Simulation summary

Within DFT-HSE06, orthorhombic BaYAuSeS2 in No. 63 is found to have a computed min. direct gap of 2.37 eV, a computed fundamental gap including spin–orbit effects of 2.26 eV and a computed min. direct gap (incl. SOC) of 2.36 eV. CuIrTaO6 in P42nm was studied in DFT-r2SCAN, where its VB1–VB2 splitting in the spin channel of the VBM equals 0.00 eV. monoclinic C8H4N2O2 in No. 14 was studied in r2SCAN+rVV10, where its nearest-neighbour C–H distance equals 1.08 Å, its nearest-neighbour C–N distance equals 1.29 Å and its nearest-neighbour C–O distance equals 1.36 Å. Within DFT-r2SCAN, hexagonal YIrZn in No. 189 is found to have a ρλ figure of merit along the worst transport axis of 20.6 ×10⁻¹⁶ Ω m². C4H16N10O6Se in P-1 was studied in r2SCAN+rVV10, where its formation energy equals -0.45 eV/atom. Within DFT-r2SCAN, ScTi2SnN in P4/mmm is found to have a magnitude of CQ(Ti) of 54.7 MHz, a highest Ti NQR frequency of 11.7 MHz, an electric field gradient (EFG) Vzz at tin nuclei of 3.31 ×10²¹ V/m², an EFG asymmetry parameter η at the Sn site of 0.23, an electric field gradient (EFG) Vzz at nitrogen nuclei of 1.34 ×10²¹ V/m² and an EFG asymmetry parameter η at the N site of 0.06. Rb2NaZn2F7 in I4/mmm was studied in r2SCAN + SOC, where its band gap Eg including spin-orbit coupling (r2SCAN) equals 4.70 eV. monoclinic K3PmHo2Se6 in No. 12 was studied in r2SCAN+rVV10, where its effective hole mass parallel to a equals 0.51 m₀, its hole effective mass along [010] equals 0.51 m₀ and its out-of-plane hole effective mass (⊥ ab) equals 2.9 m₀.